First-principles data

Crystal  Symmetry  Case  Functional  Heat of solution of Sr [eV]  Heat of solution of Sr at saturation [eV]  Change of volume by one atom of Sr [Å³]
Zr3Ru4Ga  P4/mmm  dilute Sr solute  DFT-r2SCAN  2.13  2.24  14.3
cubic Zr4BN3  Pm-3m  dilute Sr impurity  DFT-r2SCAN  1.74  1.74  9.4
rhombohedral Zr4CN3  R-3m  dilute Sr impurity  DFT-r2SCAN  0.20  0.94  8.1
Nb5Si3  I4/mcm  dilute Sr solute  DFT-r2SCAN  2.86  3.45  13.3